Computed values

formula, method, remark, result
B_1 on Cu(110), r2SCAN+rVV10, "not checked against measurements; the adatom is metastable, as it's lower once it enters or rearranges the surface", adsorption energy referenced to the isolated gas-phase atom (negative if bound) -5.308 eV
a single Pt adatom on monolayer WS2, PBEsol, the same calculation in r2SCAN+rVV10 missed its lab check on metal adatoms, adsorption energy referenced to the isolated gas-phase atom (negative if bound) -3.328 eV
a single Ag adatom on monolayer h-BN under 1.5% of biaxial tension, rev-vdW-DF2, the same calculation in r2SCAN+rVV10 missed its lab check on metal adatoms, adsorption energy referenced to the isolated gas-phase atom (negative if bound) -0.195 eV
"a single Os adatom on bare θ-TaN(0001), ending in Ta", r2SCAN+rVV10, this method missed its lab check on metal adatoms; the program warned about an electronic state; the slab's magnetism may be an artefact, adsorption energy referenced to the isolated gas-phase atom (negative if bound) -8.321 eV
Cl_1 on Pd(111), r2SCAN+rVV10, not checked against measurements; the slab's magnetism may be an artefact, adsorption energy referenced to the isolated gas-phase atom (negative if bound) -3.461 eV
a single Mn adatom on bare InP(110), HSE06+D3(BJ)//r2SCAN+rVV10, "the same calculation in r2SCAN+rVV10 missed its lab check on metal adatoms; the adatom is metastable, as it's lower once it enters or rearranges the surface", adsorption energy referenced to the isolated gas-phase atom (negative if bound) -2.215 eV
V monomer on Au(100), r2SCAN+rVV10, this method missed its lab check on metal adatoms, adsorption energy referenced to the isolated gas-phase atom (negative if bound) -3.793 eV
a single Al adatom on Ni(100), RPBE, the same calculation in r2SCAN+rVV10 missed its lab check on metal adatoms, adsorption energy referenced to the isolated gas-phase atom (negative if bound) -3.866 eV
a single Co adatom on Ta(110) with Cr in a quarter of its top layer, PBEsol, the same calculation in r2SCAN+rVV10 missed its lab check on metal adatoms; functionals disagree on its spin; the added element's arrangement is assumed, adsorption energy referenced to the isolated gas-phase atom (negative if bound) -5.708 eV
C_1 on Rh(100), PBEsol, not checked against measurements, adsorption energy referenced to the isolated gas-phase atom (negative if bound) -8.840 eV
a single Co adatom on Mo(110) with Ru in a quarter of its top layer, PBEsol, the same calculation in r2SCAN+rVV10 missed its lab check on metal adatoms; functionals disagree on its spin; the added element's arrangement is assumed, adsorption energy referenced to the isolated gas-phase atom (negative if bound) -5.201 eV
one adsorbed Au atom on the bare (100) surface of ZrN, RPBE, the same calculation in r2SCAN+rVV10 missed its lab check on metal adatoms; the program warned about an electronic state, adsorption energy referenced to the isolated gas-phase atom (negative if bound) -2.696 eV
a single Pt adatom on Al(111) under 1.5% of biaxial compression, RPBE, the same calculation in r2SCAN+rVV10 missed its lab check on metal adatoms, adsorption energy referenced to the isolated gas-phase atom (negative if bound) -5.571 eV
W_1 on Hf(0001), PBEsol, the same calculation in r2SCAN+rVV10 missed its lab check on metal adatoms; functionals disagree on its spin, adsorption energy referenced to the isolated gas-phase atom (negative if bound) -6.162 eV
a single Pd adatom on Ir(100), RPBE, the same calculation in r2SCAN+rVV10 missed its lab check on metal adatoms, adsorption energy referenced to the isolated gas-phase atom (negative if bound) -3.572 eV
"single In adatom on Si(100)-(2×1), with one OH and one H on each dimer, and every OH on the same side of the row", PBEsol, the same calculation in r2SCAN+rVV10 missed its lab check on metal adatoms, "adsorption energy referenced to the isolated gas-phase atom (negative if bound) -1.722 eV; adsorption energy from the free atom, in one structure with a surface group's bond to H opened -0.963 eV"
adsorbed Sn monomer on clean W2N(001) in the tetragonal β-Mo2N-type phase, rev-vdW-DF2, "the same calculation in r2SCAN+rVV10 missed its lab check on metal adatoms; the surface is metastable, as it has a lower form", adsorption energy referenced to the isolated gas-phase atom (negative if bound) -4.650 eV
a single Ag adatom on Os(0001), PBEsol, the same calculation in r2SCAN+rVV10 missed its lab check on metal adatoms, adsorption energy referenced to the isolated gas-phase atom (negative if bound) -3.064 eV
single Fe atom adsorbed on Fe(110), RPBE, the same calculation in r2SCAN+rVV10 missed its lab check on metal adatoms, adsorption energy referenced to the isolated gas-phase atom (negative if bound) -3.574 eV
a single Ti adatom on W(100), RPBE, the same calculation in r2SCAN+rVV10 missed its lab check on metal adatoms, adsorption energy referenced to the isolated gas-phase atom (negative if bound) -5.394 eV
isolated Mn adatom on strained Ru(0001) (in-plane ε_xx = ε_yy = −3%), RPBE, the same calculation in r2SCAN+rVV10 missed its lab check on metal adatoms, adsorption energy referenced to the isolated gas-phase atom (negative if bound) -2.967 eV
isolated Au adatom on strained Ag(111) (in-plane ε_xx = ε_yy = −1.5%), RPBE, the same calculation in r2SCAN+rVV10 missed its lab check on metal adatoms, adsorption energy referenced to the isolated gas-phase atom (negative if bound) -2.048 eV
Al_1 on Pt(100), PBEsol, the same calculation in r2SCAN+rVV10 missed its lab check on metal adatoms, adsorption energy referenced to the isolated gas-phase atom (negative if bound) -6.336 eV
"Au/m-ZrO2(-111) (single adatom, clean surface)", r2SCAN+rVV10, this method missed its lab check on metal adatoms, adsorption energy referenced to the isolated gas-phase atom (negative if bound) -1.428 eV
single Al adatom on 3%-biaxially-tensile-strained monolayer WSe2, PBEsol, the same calculation in r2SCAN+rVV10 missed its lab check on metal adatoms, adsorption energy referenced to the isolated gas-phase atom (negative if bound) -1.405 eV
single Ti adatom on a bare TiO2 anatase (101) slab, HSE06+D3(BJ)//r2SCAN+rVV10, "the same calculation in r2SCAN+rVV10 missed its lab check on metal adatoms; the adatom is metastable, as it's lower once it enters or rearranges the surface; the program warned about an electronic state", adsorption energy referenced to the isolated gas-phase atom (negative if bound) -4.651 eV
"a single N adatom on bare CoSi2(111), ending in a Si-Co-Si trilayer", r2SCAN+rVV10, not checked against measurements, adsorption energy referenced to the isolated gas-phase atom (negative if bound) -4.762 eV
isolated V adatom on O-terminated TiN(111) (a full O monolayer in place of the next N layer), rev-vdW-DF2, the same calculation in r2SCAN+rVV10 missed its lab check on metal adatoms; functionals disagree on its spin; an idealized termination, adsorption energy referenced to the isolated gas-phase atom (negative if bound) -4.651 eV
lone H adatom on an octahedrally coordinated (1T) PtSe2 monolayer, PBEsol, not checked against measurements, adsorption energy referenced to the isolated gas-phase atom (negative if bound) -1.442 eV
single Zr adatom on a MoTe2 monolayer, rev-vdW-DF2, the same calculation in r2SCAN+rVV10 missed its lab check on metal adatoms; a closer site of lower spin may have been missed, adsorption energy referenced to the isolated gas-phase atom (negative if bound) -2.423 eV
Zr_1 on Nb(110), RPBE, the same calculation in r2SCAN+rVV10 missed its lab check on metal adatoms, adsorption energy referenced to the isolated gas-phase atom (negative if bound) -4.976 eV
single Ni adatom on 3%-biaxially-tensile-strained monolayer MoS2, rev-vdW-DF2, the same calculation in r2SCAN+rVV10 missed its lab check on metal adatoms; the program warned about an electronic state, adsorption energy referenced to the isolated gas-phase atom (negative if bound) -3.540 eV